ωB97M(2)//PBE0-D3(BJ) run on the gas-phase reaction BH2I → BHI + H (remark: not checked against measurements) finished: BDE_298 = 435.5 kJ/mol
DFT-PBEsol run on Pd₂Al₃ (space group P3̄m1), disorder due to antisite defects, long-range order parameter S = 0.00, with 1 fully ordered and 0 fully disordered (remark: the lattice partly rebuilt itself on relaxing; a cell changed shape, which a film might not allow; not fully relaxed) finished: N(E_F) = 0.29 states/(eV atom), excess energy per atom over the defect-free crystal = 0.224 eV/atom
DFT (r2SCAN) run on a-InGaZnO₄ at a low density of 4.75 g/cm³, In atom (bonded to 4 O; 3.74 Å from the defect) at an O vacancy holding one H (charge -1; as H on metal; the missing O was bonded to 1 Ga and 3 Zn; nearest metals Ga at 1.7 Å, Zn at 1.8 Å, Zn at 2.1 Å, Ga at 3.7 Å and In at 3.7 Å) (remark: not checked against measurements; a learned potential made the glass; it may ionize in a larger cell; metals trap two of the electrons, and in HSE06 such forms are almost never as stable as charge +1; without the cell's charged background, about 0.2 eV higher per unit of positive charge; with the core hole its sign may differ) finished: ΔE_B(In 1s, initial state) with respect to the pristine-film In average = 0.34 eV, change in the atom's initial-state In 1s binding energy on introducing the defect = 0.12 eV
DFT-PBEsol run on a single W adatom on monolayer WS2 (remark: the same calculation in r2SCAN+rVV10 missed its lab check on barriers; the adatom is metastable, as it's lower once it enters or rearranges the surface) finished: minimum activation energy for surface diffusion by hopping = 0.595 eV
PBEsol ΔSCF on r2SCAN+rVV10 geometries run on clean Ir(111) surface, C atom (bonded to 2 O and C) of intact adsorbed acetic acid, adsorbed at an areal density of 0.98/nm² finished: C 1s core-level binding energy relative to E_F (calibrated against one experimental peak) = 287.61 eV
r2SCAN+rVV10 run on hydrogen-terminated Si-face 4H-SiC(0001) surface (one H on each surface Si), band of the rock of CH3 bonded to Si (the highest in wavenumber of 3 such; 3 modes per cell) at the reacting site after the step Si-H* + SiMe3(NMe2) → Si-SiMe3* + HNMe2, slab model with a cell area of 1.0 nm² (remark: the product may have lower forms) finished: lowest harmonic frequency in the band = 851 cm^-1, highest harmonic frequency in the band = 865 cm^-1, harmonic IR band position for out-of-plane polarization = 865 cm^-1, ν̃_harm for in-plane polarised light = 852 cm^-1
r2SCAN+rVV10 run on dehydrated a-SiO₂ (strained, exposed Si sites, 1.4 free OH nm⁻²), surface O atom (bonded to Si, and to Xe of the adsorbate; 0.8 Å below the adsorbate-free surface's top heavy atom) beside reacted XeF2 (split into FXe (on O) and F (on Si)), adsorbed at an areal density of 0.69/nm² (remark: one small patch, and a learned potential made the glass; the surface is metastable, as it has a lower form; other products may be lower) finished: length of the O–Si bond = 1.63 Å, O–Xe bond length to the adsorbate = 2.03 Å
B2GP-PLYP-D3(BJ)//ωB97X-D3(BJ) run on the gas-phase dissociative electron attachment e⁻ + HfF4(CO) → HfF3(CO)⁻ + F (remark: not checked against measurements) finished: thermochemical reaction threshold ΔE(0 K) = 5.16 eV
r2SCAN+rVV10 run on CHF₃ adsorbed on the bare (0001) facet of Co, undissociated, 1.19 molecules/nm² finished: E_def(surface) = 0.00 eV, adsorbate distortion energy = 0.00 eV, interaction term of the adsorption energy, with adsorbate and surface in their deformed geometries = -0.24 eV, E_ads,nl (nonlocal dispersion part of the adsorption energy) = -0.17 eV, change in zero-point energy upon adsorption = 0.01 eV, highest harmonic ν̃ of the adsorbate = 3074 cm^-1
DFT (r2SCAN) run on one extra Mg atom in 7% F fluorosilicate glass (SiOF), in charge state +1, E_F = (E_VBM + E_CBM)/2, averaged over the most favourable site per cell (remark: not checked against measurements; the glass is a bond-switching model) finished: solution energy relative to bulk Mg = 0.56 eV, solution energy with a gas-phase Mg atom as reference = -1.15 eV
DFT (r2SCAN) run on amorphous In-Ga oxide (In:Ga = 1:2), O atom (bonded to 3 Ga; 2.64 Å from the defect) at interstitial H (charge +1; as a hydroxyl; nearest metals Ga at 2.3 Å, In at 2.5 Å, In at 2.5 Å, Ga at 2.7 Å and Ga at 2.9 Å) (remark: such values missed their lab check; a learned potential made the glass) finished: C_Q (e²qQ/h) of ¹⁷O = 5.13 MHz, electric field gradient asymmetry parameter = 0.50
rev-vdW-DF2 on r2SCAN+rVV10 geometries run on one Fe atom on a free-standing 1H-WS₂ monolayer with a top-bottom S vacancy pair at the closest possible separation (remark: not checked against measurements) finished: cross-layer diffusion barrier starting at the landing site = 2.76 eV
ωB97M-V//ωB97X-D3(BJ) run on AlCl₃ + SiH₂I₂ → AlCl₂I + SiH₂ClI (gas-phase ligand exchange) (remark: not checked against measurements) finished: 298 K reaction enthalpy = -2.0 kJ/mol, molar Gibbs energy change on reaction at 100 °C and a pressure of 1 bar = -7.8 kJ/mol, molar Gibbs energy change on reaction at 200 °C and a pressure of 1 bar = -9.3 kJ/mol, molar Gibbs energy change on reaction at 300 °C and a pressure of 1 bar = -10.9 kJ/mol, molar Gibbs energy change on reaction at 400 °C and a pressure of 1 bar = -12.4 kJ/mol
DFT (r2SCAN) run on indium gallium oxide (amorphous, 2 In per 1 Ga), In atom (neighbours O at 2.11, 2.15, 2.18, 2.20 and 2.21 Å; nearest metal In at 3.13 Å; 2.14 Å from the defect) at an O vacancy (charge +1; the missing O was bonded to 3 In and 1 Ga; nearest metals In at 1.9 Å, In at 2.1 Å, Ga at 2.2 Å, In at 2.7 Å and Ga at 3.3 Å) (remark: not checked against measurements; a learned potential made the glass; this method's Ga and In couplings were 30 to 70% too small in two measured radicals; the isotropic part lacks core polarization; this form is never the stable one in HSE06) finished: ¹¹⁵In Fermi contact hyperfine coupling = 835 MHz, ¹¹⁵In hyperfine coupling tensor principal component (smallest in magnitude) = 794 MHz, ¹¹⁵In hyperfine coupling tensor principal component (intermediate in magnitude) = 795 MHz, largest-magnitude principal value of the ¹¹⁵In hyperfine tensor = 917 MHz
CCSD(T)//ωB97X-D3(BJ) run on gas-phase dissociative electron attachment e⁻ + InCpMe → InCp⁻ (rearranged) + CH3 (remark: not checked against measurements) finished: thermochemical reaction threshold ΔE(0 K) = 0.38 eV
DFT (r2SCAN) run on a-InGaZnO (In:Ga:Zn = 10:1:1), O atom (bonded to 4 In at 2.15 to 2.19 Å), melt-quench model no. 2, without defects (remark: such values missed their lab check; a learned potential made the glass) finished: C_Q (e²qQ/h) of ¹⁷O = -1.64 MHz, electric field gradient asymmetry parameter = 0.67
DFT (r2SCAN) run on indium zinc oxide (amorphous, 5 In per 1 Zn), In atom (bonded to 6 O at 2.16 to 2.35 Å), melt-quench model no. 2, without defects (remark: such values missed their lab check, which had only other elements; a learned potential made the glass) finished: ¹¹⁵In C_Q = 142 MHz, electric field gradient asymmetry parameter = 0.68
harmonic transition-state theory on rev-vdW-DF2 run on *Al(N(CH₃)₂)3F → *Al(N(CH₃)₂)2F + *N(CH₃)₂ on RuAl(100) (Al-terminated) (remark: this method missed its lab check on barriers) finished: log₁₀ of the forward rate constant k_f (s⁻¹) at 200 °C = 7.6, log₁₀ of the forward rate constant k_f (s⁻¹) at 300 °C = 8.5, log₁₀ of the forward rate constant k_f (s⁻¹) at 400 °C = 9.2, log10 of the reverse rate constant in s⁻¹ at 300 °C, per site at unit coverages = 4.6
rev-vdW-DF2 run on reaction Mo(CH2CHCH2)Cp(CO)2* → Mo(CH2CHCH2)(CO)2* + (Cp)* on Mo(110) (remark: it probably has a faster way to split; DFT didn't follow the whole path) finished: d_TS(Mo-C), breaking bond = 2.32 Å, imaginary frequency of the transition state (magnitude, rigid slab) = 105 cm^-1, net Bader charge of the adsorbate at the transition state = -2.93 e, ZPE correction to the forward barrier = -0.09 eV
DFT (r2SCAN) run on amorphous Ga2O3, O atom (bonded to 3 Ga; 3.63 Å from the defect) at interstitial H (charge -1; as a hydroxyl; nearest metals Ga at 2.4 Å, Ga at 2.4 Å, Ga at 2.5 Å, Ga at 2.8 Å and Ga at 3.2 Å) (remark: not checked against measurements; a learned potential made the glass; metals trap two of the electrons, and in HSE06 such forms are almost never as stable as charge +1; includes a lasting rearrangement of the glass; without the cell's charged background, about 0.2 eV higher per unit of positive charge; with the core hole its sign may differ) finished: ΔE_B(O 1s, initial state) with respect to the pristine-film O average = -0.02 eV, change in the atom's initial-state O 1s binding energy on introducing the defect = 0.20 eV
optB88-vdW//rev-vdW-DF2 run on reaction Si2H6* + Cl* → SiH3SiH2* + HCl* on Mo/Si-terminated tetragonal MoSi2(110) (remark: not checked against measurements; an adsorbate has partly split) finished: reaction energy for separately adsorbed reactants and products = 0.99 eV
DFT (r2SCAN) run on gallium zinc oxide (amorphous, 1 Ga per 1 Zn), Zn atom (bonded to 4 O at 1.88 to 2.07 Å), melt-quench model no. 2, without defects (remark: such values missed their lab check; a learned potential made the glass) finished: QCC C_Q for Zn-67 = -22.9 MHz, electric field gradient asymmetry parameter = 0.31
transition-state theory on ωB97M-V//r2SCAN+rVV10 run on amorphous HfO₂ surface bearing 6.7 OH groups per nm², reaction O-H* + HfCp(NMe2)3 → O-Hf(C5H5)(NMe2)2* + HNMe2 (HfCp(NMe2)3 = (cyclopentadienyl)tris(dimethylamido)hafnium) at a full inhibitor layer of 2,2,6,6-tetramethyl-3,5-heptanedione (enol) (bound by Hthd + OH* → C11H19O2* + H2O; 1.7 per nm²), less one molecule per cell,, supercell area 1.19 nm², p_gas = 10 Pa (remark: not checked against measurements; one patch of a glass that a learned potential made; with estimated vibrations) finished: Arrhenius activation energy of the surface reaction starting from the adsorbed state at 250 °C = 0.19 eV, log k (base 10, k in s⁻¹) for the surface reaction from the adsorbed state at 250 °C = 9.2, log10 of the backward rate constant (s⁻¹) at 250 °C = 10.0, base-10 logarithm of the reactive sticking coefficient, 250 °C = 0.0
HSE06-D3(BJ)//r2SCAN+rVV10 run on amorphous Al₂O₃ surface bearing 7.2 OH groups per nm², reaction Mo(cht)(CO)3 → Mo(cht)(CO)2* + CO (Mo(cht)(CO)3 = tricarbonyl(cycloheptatriene)molybdenum) at a full inhibitor layer of ethanol (bound by EtOH + OH* → C2H5O* + H2O; 5.4 per nm²), less one molecule per cell,, 1.11 nm² periodic slab model (remark: not checked against measurements; a spectator ligand has slipped on or left its metal; one patch of a glass that a learned potential made; the separated products may be too high; the slab has a lower form) finished: ΔE_rxn (separated reactants → separated products) = 1.43 eV
harmonic transition-state theory on rev-vdW-DF2 run on SiBrCl₂(ads) → SiCl₂(ads) + Br(ads) on Si-terminated TaSi₂(101̄2) (remark: this method missed its lab check on barriers) finished: log₁₀ of the forward rate constant k_f (s⁻¹) at 200 °C = 11.0, log₁₀ of the forward rate constant k_f (s⁻¹) at 300 °C = 11.3, log₁₀ of the forward rate constant k_f (s⁻¹) at 400 °C = 11.5, log10 of the reverse rate constant in s⁻¹ at 300 °C, per site at unit coverages = 8.6
r2SCAN+rVV10 run on polar orthorhombic (Pca21) ZrO₂ with Gd on 6.25% of the cation sites and compensating vacancies on 1.56% of the O sites, epitaxially strained to the (001) plane of the polar phase at +2% biaxial strain, in its own lowest-energy orientation, single Zr₃₀Gd₂O₆₃ SQS (remark: not checked against measurements) finished: energy referenced to the polar Pca21 film = -14.1 meV per formula unit
DFT (r2SCAN) run on Fd-3m silicon host with lead impurities at 3.12% occupancy of the Si site (1.5×10²¹ cm⁻³), neutral dopants arranged periodically, fixed undoped r2SCAN cell, without spin-orbit interaction (remark: not checked against measurements) finished: ΔE_V on doping (host-core aligned) = 0.111 eV, spectral weight retained by the valence band edge = 91 %, fraction of the valence band edge state on lead = 8.9 %, E_C(doped) − E_C(undoped) with the host cores aligned = -0.010 eV, Bloch spectral weight of the CB edge = 95 %, percentage contribution of lead to the conduction band minimum (CBM) = 5.7 %
RPBE//rev-vdW-DF2 run on the reaction 9 NiSi2(s) + Ni(CH2CHCH2)Cp(g) → 10 NiSi(s) + 8 SiC(s) + 5 H2(g) (remark: this method missed its lab check, putting depositions too far uphill) finished: ΔE_rxn (electronic) = -3.96 eV, reaction Gibbs energy at 200 °C with all gaseous species at partial pressures of 1 bar = -6.43 eV, reaction Gibbs energy at 300 °C with all gaseous species at partial pressures of 1 bar = -6.72 eV, reaction Gibbs energy at 400 °C with all gaseous species at partial pressures of 1 bar = -7.03 eV
r2SCAN+rVV10 run on H-covered, 2×2-reconstructed GaP(001) surface, reaction Mg(C5H5)2(g) + H* → MgC5H5* + C5H6(g) (exchange with a surface group; the molecule's C atom bonds to the surface group's H atom, and the rest of the molecule stays on the surface) at a surface P atom, dimers with one H each, 1.18 nm² simulation cell finished: difference in zero-point energy between the transition state and the adsorbed state = -0.09 eV, ZPE correction to the transition state energy, referenced to the separated reactants = -0.10 eV, ZPE(adsorbed state before reaction) − ZPE(separated reactants) = -0.01 eV, ΔE_ZPE of the overall reaction, from separated reactants to separated products = 0.02 eV
DFT (r2SCAN) run on GaAs (space group F4̄3m), Ga-site Zn at the (111) ISF, q = -1 finished: Q_Bader(Zn), site nearest the fault plane = 0.59 e, distance between zinc and its closest atom, for Zn on the site nearest the fault plane = 2.441 Å, Q_Bader(Zn), far from the fault = 0.59 e, nearest-neighbor distance of Zn far from the fault = 2.435 Å
DD-r2SCAN run on Si, substitutional B atom adjacent to a Cu interstitial (B(Si)–Cuᵢ), lowest formation energy configuration for each q finished: V_rel (q = 0) = -10.7 Å³, formation energy sensitivity to equibiaxial tensile strain in the (001) plane for the defect with charge 0, ∂E_form/∂ε = 83 meV/%, lowest slope of formation energy vs. tensile strain among defect orientations, uniaxial stress along [110], charge 0 = 34 meV/%, strain derivative of the defect formation energy for uniaxial stress along [110] (tensile strain positive), charge state 0, maximum over defect orientations = 44 meV/%
PBEsol on r2SCAN geometries run on NiAl (space group Pm-3m), Sn migration by the vacancy mechanism, on Al's site, paired with a vacancy of Al (remark: not checked against measurements) finished: impurity–vacancy binding energy (positive if attractive) = 0.51 eV